Pt2Ag3 (space group R-3m, no. 166), (10-11) surface plane, 4.8 Å film
functional: optB88-vdW
remark: doubtful: it includes the strain energy of another functional's geometry
specific surface energy: 1.53 J/m^2

Fe (space group P6/mmm), (11-20) surface, 7.6 Å film
functional: MGGAC
magnetization M: 2.72 μB per atom

ScCu2AlGa2 (space group Cccm)
functional: optB86b-vdW
remark: doubtful: it includes the strain energy of another functional's geometry
ΔH_f: -0.31 eV atom⁻¹

ordered Hf0.25Zr0.5Ti0.25Se2 (space group C2/m, no. 12)
functional: DFT-LDA
remark: doubtful: it includes the strain energy of another functional's geometry
ΔH_f: -1.31 eV atom⁻¹

ordered SrZn0.25Hg0.75O2 (space group R-3m, no. 166)
functional: r2SCAN meta-GGA
ΔH_f: -1.93 eV atom⁻¹

V2W (space group Fd-3m, no. 227)
functional: HSE06 hybrid DFT
bulk elastic modulus: 265 GPa

ordered Ba3.5Sr0.5PbTe5 (space group Amm2, no. 38)
functional: HSE06 hybrid DFT
mean atomic volume: 41.4 Å³ per atom

Rb2MnI6 (space group Fm-3m), (111) surface, 12.8 Å film
functional: PBEsol+SOC
magnetization M: 0.35 μB per atom

Nb5Se4 (space group I4/m)
functional: BLYP
remark: doubtful: it includes the strain energy of another functional's geometry
ΔH_f: -0.51 eV atom⁻¹

gallium sesquiselenide (space group I41md, no. 109)
functional: HSE06 hybrid DFT
calculated energy gap: 2.77 eV
observed: Ga2Se3 (phase not stated): band gap = 1.98 eV

Co2AlSi2 (space group P-3m1), Ti substituting for Al, 1 in 6
functional: HSE06 hybrid DFT
substitution energy: -0.02 eV

La2YAg (space group C2/m, no. 12), neutral interstitial Ag, 32-atom cell, from the pure elements
functional: vdW-DF
remark: doubtful: it includes the strain energy of another functional's geometry
energy of formation: 0.39 eV

BaO4 (space group C2/c), (100) surface, 4.9 Å film
functional: HSE12s
remark: doubtful: this k-mesh is coarse for a metal
electron affinity: 4.34 eV

Ta4Nb2C3 (space group P3m1, no. 156), N incorporated on the C sublattice (site 1 of 3), 1 in 12
functional: MS-B86bl
remark: doubtful: it includes the strain energy of another functional's geometry
substitution energy: -0.50 eV

Pt3Ag (space group P-6m2), neutral Pt vacancy (next to 3 Ag and 9 Pt), 36-atom cell, Pt-rich
functional: DFT (PBEsol)
remark: doubtful
energy of formation: 1.49 eV

aluminium orthovanadate (space group C2/m, no. 12), (001) surface plane, 12.1 Å film
functional: r2SCAN meta-GGA
specific surface energy: 0.61 J/m^2

vanadium disilicide (space group P3212, no. 153), Pb incorporated on the vanadium sublattice, 1 in 9
functional: MACE-MPA-0 (machine-learned potential)
substitution energy: 6.46 eV

MoCo5 (space group P-62m, no. 189), (10-10) surface plane, 15.1 Å film
functional: DFT-LDA
vacuum work function: 4.45 eV

orthorhombic SrSnO3 (space group Pnma), (001) surface, 5.7 Å film
functional: MACE-MPA-0 (machine-learned potential)
remark: doubtful
specific surface energy: 0.97 J/m^2

Hf3PtS8 (space group P2/m, no. 10)
functional: MACE-MPA-0+D3(BJ) (machine-learned potential)
mean atomic volume: 20.6 Å³ per atom

beta-Mn-type Mo3Al2C, Ag incorporated on the Mo sublattice, 1 in 12
functional: OFR2
remark: doubtful: it includes the strain energy of another functional's geometry
substitution energy: 1.79 eV

ordered W0.25Mo0.75Se1.5Te0.5 (space group Cm, no. 8), Bi incorporated on the Se sublattice (site 1 of 3), 1 in 12
functional: rVV10
remark: doubtful: the moment doesn't fit the electron count, so bands are partly filled on this k-mesh
total spin magnetic moment of the cell: 0.730 μB
maximum site-projected spin moment: 0.106 μB

NbMoAs4 (space group P2/m, no. 10)
functional: DFT-LDA
density of electronic states g(E) within roughly 0.4 eV on either side of the Fermi level: 0.376 states/eV per atom

ordered Mg0.5Cd0.25Zn0.25Te (space group I-42m, no. 121), Sb incorporated on the Cd sublattice, 1 in 4
functional: TASK
remark: doubtful
total spin magnetic moment of the cell: 1.007 μB